Computed values

| crystal | system | functional | remark | result |
|---|---|---|---|---|
| hydroxylated (-111) surface of monoclinic HfO2 with 2.3 terminal and 2.3 bridging OH groups per nm² | surface Hf atom (bonded to 6 O, and to Cl of the adsorbate; 1.6 Å below the adsorbate-free surface's top heavy atom) beside intact adsorbed SiMe3Cl, θ = 0.76 nm⁻² | PBEsol ΔSCF on r2SCAN+rVV10 geometries | its lab check passed, but had no case like this; at best metastable, as a reacted form is lower; less sure for a transition metal in a compound | core-level Hf 4f7/2 binding-energy shift (relative to the substrate's own line) 0.27 eV |
| OH-terminated α-cristobalite SiO2(101) bearing 4.9 single Si–OH groups per square nanometer | Hf atom (in CHCl2HfO2; bonded to 2 O and 2 Cl, and to 2 O of the surface) of the adsorbed product of the step O-HfCl3* + HCOOH → O-HfCl2(O2CH)* + HCl (earlier: HfCl4 binds at O-H and loses Cl as HCl), θ = 0.61 nm⁻² | PBEsol ΔSCF on r2SCAN+rVV10 geometries | not checked against measurements; the product may have lower forms; less sure for a transition metal in a compound | core-level Hf 4f7/2 binding-energy shift (relative to Hf bonded to 4 Cl in gaseous HfCl4) -0.94 eV |
| bare TiN(100) | Hf atom (in C9H24HfN3; bonded to 3 N, and to N of the surface) of the adsorbed product of the step Hf(NEtMe)4 → Hf(NEtMe)3* + NEtMe*, coverage 0.86 per nm² | RPBE ΔSCF on r2SCAN+rVV10 geometries | not checked against measurements; the product may have lower forms; less sure for a transition metal in a compound | core-level Hf 4f7/2 binding-energy shift (relative to Hf bonded to 4 N in gaseous Hf(NEtMe)4, after adding the adsorbate-free surface's work function) -1.70 eV |